First-principles data

crystal; symmetry; theory; result
La₆RuRh; R-3; DFT (r2SCAN); "unscreened plasma energy of the conduction electrons 2.42 eV; minimum Drude plasma frequency over polarization directions 2.36 eV; lowest plasmon energy 9.97 eV; quasi-static Q_LSPR (−ε1/ε2) at 633 nm 0.25; solar-weighted absorptance of an optically thick sample 41 %; VLT (10 nm film) 28 %"
Sc₅PdCu₄; P4/mmm; DFT (r2SCAN); "electron occupation of the 3d subshell per scandium atom 1.9; barycentre of the filled part of the Sc 3d band referenced to the Fermi energy -1.99 eV; electron occupation of the 4d subshell per palladium atom 9.3; barycentre of the filled part of the Pd 4d band referenced to the Fermi energy -3.68 eV; electron occupation of the 3d subshell per copper atom 9.7; barycentre of the filled part of the Cu 3d band referenced to the Fermi energy -3.36 eV"
Ba₃Zn₂Ga; C2/c; DFT (r2SCAN); "avg. Bader charge (Ba) 1.00 e; avg. Bader charge (Zn) -0.92 e; avg. Bader charge (Ga) -1.17 e"
Sr₂Rh₉B₆; P6/mmm; DFT (r2SCAN); "imaginary part of the interband dielectric function at 3 eV 8.3; imaginary part of the interband dielectric function at 5 eV 7.5"
Sr₆PN₂F₃; C2/m; DFT (r2SCAN); "hole effective mass along the b axis 4.1 m_e; hole effective mass at 3° from the a axis 4.3 m_e; effective hole mass along a direction tilted 3° from the normal to the a–b plane 25 m_e"
MgHfN₂; Pnma; DFT (r2SCAN); "electron DOS effective mass 1.0 m_e; conduction band effective density of states Nc at 300 K 2.5e+19 cm^-3; energy separation between the two lowest conduction bands 0.18 eV; valence-band hole effective mass 0.44 m_e; density of states effective mass of holes 0.63 m_e; hole effective density of states (Nv) at 300 K 1.3e+19 cm^-3"
BaCuPuS₃; Cmcm; hybrid DFT (HSE06); theoretical energy band gap 1.1 eV
Sc₈Ge₃BiTe₄; R-3m; DFT (r2SCAN); compression modulus 70 GPa
Pt₂Cu₅Ge; Pbam; DFT (r2SCAN); "L* value 81; a* 2; color parameter b* 4; chroma C* 5"
TlPaOS₂; P4/mmm; r²SCAN shifted to the HSE06 gap + SOC; "theoretical onset energy in excess of the band gap Eg 0.04 eV; threshold energy for direct absorption of 10 per micrometer 2.50 eV; α_dir(589 nm) 2.4 per μm; ideal solar conversion efficiency of a 0.5 micron thick PV cell without phonon-assisted absorption 20.7 %"
Ba₂InSi; Amm2; DFT (r2SCAN); "partial DOS of Ba 5d states at EF per eV and Ba atom 0.47; partial DOS of In 5s states at EF per eV and In atom 0.015; partial DOS of In 5p states at EF per eV and In atom 0.65; partial DOS of Si 3p states at EF per eV and Si atom 0.18"
TeSe₂; P2₁/c; r²SCAN+rVV10; "average atomic basin volume of tellurium from Bader analysis 32.9 Å3; average atomic basin volume of selenium from Bader analysis 28.5 Å3"
Sc₃GaCN; P-3m1; DFT (r2SCAN); "zz component of the N electric-field-gradient tensor in its principal axis system 0.10 ×10²¹ V/m²; electric field gradient asymmetry η at the nitrogen nucleus 0.00; N NQCC (absolute value) 0.052 MHz; frequency of the uppermost N NQR line 0.039 MHz"
Ta₃S₅; P1; DFT (r2SCAN); "stiffness coefficient c44 74.5 GPa; stiffness coefficient c55 68.2 GPa; stiffness coefficient c66 72.0 GPa; stiffness coefficient c14 -0.3 GPa; stiffness coefficient c15 17.5 GPa; stiffness coefficient c16 -12.9 GPa"
Ca₂RhN₂; C2/m; DFT (r2SCAN); "distance between the nearest rhodium and nitrogen atoms 1.91 Å; distance between the nearest calcium and nitrogen atoms 2.37 Å"
cobalt metasilicate orthopyroxene; -; r²SCAN+U shifted to the HSE06 gap; "static refractive index n(0) 1.76; optical dielectric constant 3.11; index of refraction at 589 nm 1.79; double refraction at long wavelengths 0.010; Δn at 589 nm 0.011; Abbe number Vd 50"